Calculated properties

orthorhombic MgPdPtPb (Cmcm) | DFT-PBEsol | bulk elastic modulus: 111 GPa
Sc6Ge2CSe3 (C2/m) | DFT-r2SCAN | bulk elastic modulus: 87 GPa
monoclinic Ni2Ge2P (P2_1/m) | DFT-PBEsol | bulk elastic modulus: 132 GPa
monoclinic holmium tantalate (C2/c) | DFT-r2SCAN | bulk elastic modulus: 171 GPa
monoclinic rubidium tetrathiotungstate (C2/m) | r2SCAN+rVV10 | bulk elastic modulus: 17 GPa
orthorhombic Zr4N (Cmce) | DFT-r2SCAN | bulk elastic modulus: 118 GPa
Ba4Cu3O6(O2) (R3m) | r2SCAN+U | bulk elastic modulus: 103 GPa
monoclinic BaHf6Ta2Sb4S24 (C2/m) | DFT-r2SCAN | bulk elastic modulus: 21 GPa
trigonal Ga2Al7As9 (P31m) | r2SCAN+rVV10 | bulk elastic modulus: 77 GPa
hexagonal NaBC6 (P-6) | DFT-r2SCAN | bulk elastic modulus: 107 GPa
Nb2AuC (P-3m1) | DFT-r2SCAN | bulk elastic modulus: 198 GPa
monoclinic NiHfO4 (P2/c) | DFT-r2SCAN | bulk elastic modulus: 206 GPa
Lu3AlN (Pm-3m) | DFT-r2SCAN | bulk elastic modulus: 106 GPa
MgZn3AlAsS4 (P1) | DFT-r2SCAN | bulk elastic modulus: 71 GPa
rhombohedral La4IrP2F2 (R-3m) | DFT-r2SCAN | bulk elastic modulus: 79 GPa
monoclinic ordered Sc2Se2.5S0.5 (C2/m) | DFT-r2SCAN | bulk elastic modulus: 51 GPa
rhombohedral Ba4ZrW2O12 (R-3m) | DFT-r2SCAN | bulk elastic modulus: 102 GPa
orthorhombic Cs2LiCuTe2 (Ibam) | r2SCAN+rVV10 | bulk elastic modulus: 22 GPa
RbHf4N5 (R3m) | DFT-r2SCAN | bulk elastic modulus: 177 GPa
orthorhombic TiGe (Pnma) | DFT-r2SCAN | bulk elastic modulus: 136 GPa
tetragonal Ba24LaO25 (I4/m) | DFT-r2SCAN | bulk elastic modulus: 76 GPa
trigonal Cd3Te2S (P3m1) | DFT-r2SCAN | bulk elastic modulus: 45 GPa
tetragonal Co4Al3Si (P4/mmm) | DFT-r2SCAN | bulk elastic modulus: 202 GPa
trigonal MgAl2Ge4As2Te2 (P-3m1) | r2SCAN+rVV10 | bulk elastic modulus: 63 GPa
tetragonal CsNdIr4Si4 (P4/mmm) | DFT-r2SCAN | bulk elastic modulus: 76 GPa
tetragonal ZnSi3C2N2 (P-4m2) | DFT-r2SCAN | bulk elastic modulus: 223 GPa
tetragonal ordered Ba0.2Ca0.8O (I4/m) | DFT-r2SCAN | bulk elastic modulus: 102 GPa
orthorhombic HgCdOSe (Pca2_1) | DFT-r2SCAN | bulk elastic modulus: 61 GPa
rhombohedral Ni3InSbS2 (R-3m) | DFT-r2SCAN | bulk elastic modulus: 84 GPa
trigonal Zn9Mn9N17 (P3m1) | DFT-r2SCAN | bulk elastic modulus: 197 GPa
tetragonal Pd4AgHg3 (P4/mmm) | DFT-r2SCAN | bulk elastic modulus: 133 GPa
cubic Zr8C7 (Fm-3m) | DFT-r2SCAN | bulk elastic modulus: 210 GPa